Computed values

## amorphous HfO2 surface with 6.7 F atoms per nm², MoCl5 adsorbed on a full inhibitor layer of (dimethylamino)trimethylsilane (bound by SiMe3(NMe2) + F* → C2H6N* + SiC3H9F; 2.5 per nm²), A = 1.19 nm² per cell
optB88-vdW//r2SCAN+rVV10 results
remark: not checked against measurements; one patch of a glass that a learned potential made; the slab has a lower form
adsorption energy for molecular (undissociated) adsorption, negative if favourable: -1.07 eV